Simulation summary

Crystal  Space group  Theory  Remark  Formation enthalpy [eV atom⁻¹]
ZnHgSeTe  #156  DFT-PBEsol  -  -0.32
Hf3C2 (hafnium carbide)  #194  vdW-DF-C09  doubtful: it includes the strain energy of another functional's geometry  -0.83
In3As2Sb  #156  DFT-PBEsol  -  -0.13
GeSi2O6  #5  RPBE  doubtful: it includes the strain energy of another functional's geometry  -2.11
La-Hg compound La2Hg  #194  PET-OMAD-S (machine-learned potential)  doubtful: it relaxed to a cell whose proportions differ from the given one's by over 8%  -0.48
Ba2PTaO6  #123  SevenNet-0 (machine-learned potential)  doubtful: it relaxed to a cell whose proportions differ from the given one's by over 8%  -2.40
Sn4S7Te  #160  SevenNet-l3i5 (machine-learned potential)  -  -0.33
HfMoTi2O8  Cmmm  TPSS  doubtful: it includes the strain energy of another functional's geometry  -2.82
NbSi2C3  I-4m2  WC  doubtful: it includes the strain energy of another functional's geometry  0.08
TaReS2Te2  #187  r2SCAN+D3(BJ)-ATM+SOC  doubtful: it includes the strain energy of another functional's geometry  -0.30
Ga3Al4NAs6  #160  DFT-PBEsol  -  -0.31
TaCdSe2 (tantalum cadmium selenide)  #187  SevenNet-0 (machine-learned potential)  -  -0.63
Nb3TaCN3  #25  DFT-r2SCAN  -  -1.04
Al3B5N8  #5  optB88-vdW  doubtful: it includes the strain energy of another functional's geometry  -1.38
TiSn3O6 (titanium tin oxide)  #123  DFT-r2SCAN  doubtful: it includes the strain energy of another functional's geometry  -1.89
Sr2ZrPbO6  Pmm2  SevenNet-0+D3(BJ) (machine-learned potential)  -  -2.53
Mg2CuHgO4 (magnesium copper mercury oxide)  #160  DFT (LDA)  doubtful: it includes the strain energy of another functional's geometry  -1.82
Y3TaO7 (yttrium tantalum oxide)  #20  MACE-MPA-0 (machine-learned potential)  -  -3.56
TaIrO4  P21/c  vdW-DF-cx  doubtful: it includes the strain energy of another functional's geometry  -2.03
SiIn  Fm-3m  PET-OMAD-S (machine-learned potential)  -  0.38
defect chalcopyrite cadmium gallium selenide  -  DFT-PBEsol  -  -0.59
Te2MoO9  #123  RPBE  doubtful: it includes the strain energy of another functional's geometry  -0.89
WMoSe3Te  #156  rSCAN  doubtful: it includes the strain energy of another functional's geometry  -0.53
Ag-Cd-Sn compound Ag5CdSn2  #25  vdW-DF-cx  -  -0.03
SnSiO4  P21  DFT-PBEsol  -  -2.07
Sn2CO6  #5  PBE+rVV10L  doubtful: it includes the strain energy of another functional's geometry  -1.29
Lu-In compound LuIn3  #221  DFT-PBEsol  -  -0.39
AgMo3  R-3m  PET-OMat-S (machine-learned potential)  -  0.57
Sr3Zr3Sn2C2 (strontium zirconium tin carbide)  #115  DFT-PBEsol  -  -0.20
LaIrGe (lanthanum iridium germanide)  #109  DFT-PBEsol  -  -0.81
Sc2Ru3Ni3C2  P-4m2  DFT-r2SCAN  -  -0.32
BiSbSeTe2  #8  PBE+D3(BJ)  -  -0.22